First-principles data

crystal & symmetry & case & theory & computed E$_{gap}$ [eV] \\
\hline
Zr6GeSb2 & P-62m & (10-10) surface, 13.0 Å film & r2SCAN & 0.00 \\
TiP$_2$O$_6$F$_2$ & No. 147 & two-dimensional crystal, 2 layers & HSEsol & 4.86 \\
In2BSb3 & I-4m2 & - & HSE06 & 0.00 \\
Ni$_5$CuPt$_4$Ir$_4$ & No. 2 & - & r2SCAN & 0.00 \\